{"compound": "HfSiO4 (amorphous)", "system": "reaction Hf-O + HCl → Hf-Cl + H-O of one molecule with one Hf-O bond, at one 2.11 Å bond picked as typical, with the attacked Hf bonded to 6 O, and the leaving O to 1 Si and 2 Hf at angles of 92° and 135° to the bond, before the molecule comes", "method": "r²SCAN+rVV10", "remark": "a learned potential made the glass", "Bader charge of the attacked Hf [e]": 2.69, "Bader charge of the leaving O [e]": -1.49}
{"compound": "Hf2Si2O5N2 (amorphous)", "system": "reaction Hf-O + H2O → Hf-OH + H-O of one molecule with one Hf-O bond, at one 1.96 Å bond picked for a low product, with the attacked Hf bonded to 6 O, and the leaving O to 2 Hf at an angle of 147° to the bond, in the product", "method": "r²SCAN+rVV10", "remark": "a learned potential made the glass; other bonds change too; the attacked bond doesn't fully break", "Bader charge of the attacked Hf [e]": 2.70, "Bader charge of the leaving O [e]": -1.32, "Bader charge of the molecule's O [e]": -1.34, "Bader charge of the transferred H [e]": 0.65}
{"compound": "amorphous HfO2", "system": "reaction Hf-O + H2 → Hf-H + H-O of one molecule with one Hf-O bond, at one 2.35 Å bond picked for a low transition state, with the attacked Hf bonded to 6 O, and the leaving O to 3 Hf at angles of 101° and 139° to the bond, with the molecule beside it, before it reacts", "method": "r²SCAN+rVV10", "remark": "a learned potential made the glass", "Bader charge of the attacked Hf [e]": 2.64, "Bader charge of the leaving O [e]": -1.28, "Bader charge of the molecule's attacking H [e]": -0.08, "Bader charge of the transferred H [e]": 0.06}